Calculated properties

DFT (r2SCAN) gives FeNiSi2 in #225 (NSP calculation) an enthalpy of formation of -0.1 eV atom⁻¹. DFT (r2SCAN) predicts that BaCd(CO3)2 in P21/m has an enthalpy of formation of -2.0 eV atom⁻¹. DFT (r2SCAN) gives Ti3CrC4 in Pm-3m an enthalpy of formation of -0.7 eV atom⁻¹. r2SCAN+rVV10 gives ordered Ga0.5Al0.5Te in #8 an enthalpy of formation of -0.4 eV atom⁻¹. In experiments on HgWO4 (C2/c), the formation enthalpy is -937 kJ/mol, or -1.62 eV/atom (298 K). hybrid DFT (HSE06) predicts that HgWO4 in I41/a has an enthalpy of formation of -1.5 eV atom⁻¹. DFT (PBE) predicts that AgGaSeS in P21/c has an enthalpy of formation of -0.4 eV atom⁻¹. DFT (PBE) predicts that AgRuF6 in P42/mcm has an enthalpy of formation of -1.6 eV atom⁻¹. DFT (r2SCAN) gives KFeF4 in #166 an enthalpy of formation of -2.7 eV atom⁻¹.